Computed values

[DFT-PBEsol] SnGeSi4C4 [Cm], at 12 GPa: mean density of states in a window of roughly ±0.2 eV centred on E_F = 0.091 states/eV per atom
[DFT-r2SCAN] AlWTiHf₂N₅ [Imm2, no. 44]: mean density of states in a window of roughly ±0.2 eV centred on E_F = 0.369 states/eV per atom
[optPBE-vdW] TaV₂Ge₂ [P4/mbm, no. 127]: mean density of states in a window of roughly ±0.2 eV centred on E_F = 0.910 states/eV per atom
[DFT-r2SCAN] La2CuIrAs2O2 [P-4m2], -3% biaxial strain in the (001) plane: mean density of states in a window of roughly ±0.2 eV centred on E_F = 0.432 states/eV per atom, E_strain = 15.64 meV/atom, mean in-plane stress σ_∥ (positive = tensile) = -4.355 GPa
[DFT-HSE06] Pd₃InSn₂ [P-6m2, no. 187], external pressure of 3 GPa: mean density of states in a window of roughly ±0.2 eV centred on E_F = 0.295 states/eV per atom
[DFT (LDA)] MoIr2Co [Cmcm]: mean density of states in a window of roughly ±0.2 eV centred on E_F = 0.859 states/eV per atom
[DFT-PBEsol] AgPt7 [R-3m], at 2.5 GPa: mean density of states in a window of roughly ±0.2 eV centred on E_F = 1.526 states/eV per atom
[DFT (LDA)] Y2Zn2Co [Immm], at 15 GPa: mean density of states in a window of roughly ±0.2 eV centred on E_F = 0.565 states/eV per atom